First-principles data

Ta-Ti-Pt compound TaTi5Pt2 (P-4m2); hybrid DFT (HSE06); lowest optical phonon at the zone centre (negative if imaginary) 114.7 cm⁻¹
TiO2(B) (C2/m), -1% uniaxial strain along [100]; hybrid DFT (HSE06); computed smallest direct gap 4.569 eV [lab value: unstrained TiO2 (anatase, I41/amd): smallest direct gap 3.5 eV]
cesium rubidium silver arsenide (CsRbAgAs) (P2_1/m); DFT (PBEsol); computed band gap 1.03 eV
Rh-Co-Al compound RhCo3Al4 (P4/mmm), +2.25% uniaxial strain along [001]; DFT (r2SCAN); volume 11.9 Å³ per atom
BeZn4Se3Te2 (Imm2); SevenNet-l3i5 (machine-learned potential); volume 24.6 Å³ per atom
InNbO4 (P2/c), -1.6% uniaxial strain along [100]; DFT (PBEsol) (remark: doubtful); hole mass (harmonic mean over directions) 2.003 m_e
Mn-Pt-Fe compound MnPtFe6 (P-6m2); DFT (PBEsol) (remark: doubtful); volume 10.7 Å³ per atom
Ag2FeCuSb2O8 (P-4); hybrid DFT (HSE06) (remark: doubtful: it relaxed to a cell whose proportions differ from the given one's by over 8%); volume 16.0 Å³ per atom